Calculated properties

Q: What does HSE give for a Ti_{In}-Mg_{In} pair in bixbyite diindium trioxide (charge state +1, total spin 1/2, In sites with CN = 6 (avg. In–O 2.18 Å) and CN = 6 (avg. 2.19 Å), point group ≈ C1) (remark: a lower, rearranged state exists)?
A: The net spin on all the In atoms is -0.01 electrons, the net spin on all the Mg atoms is 0.00 electrons, the net spin on all the O atoms is 1.07 electrons and the net spin on all the Ti atoms is -0.05 electrons.